First-principles data

crystal	functional	remark	harmonic ΔG_ads at 200 °C, 10 Pa [eV]	harmonic ΔG_ads at 300 °C, 10 Pa [eV]	harmonic ΔG_ads at 400 °C, 10 Pa [eV]
SiHI3 adsorbed on Si-terminated hexagonal MoSi2(10-11)	r²SCAN+rVV10//rev-vdW-DF2	the same calculation in rev-vdW-DF2 missed its lab check on binding energies	0.65	0.91	1.18